DFT results

1. CsCdP [P63/mmc]: r²SCAN+rVV10 density 4.78 g/cm³, cohesive energy 2.35 eV/atom